Computed values

We ran SevenNet-l3i5 (machine-learned potential) on MnMo2CoGe2 (P3m1) and found that its volume is 13.8 Å³/atom.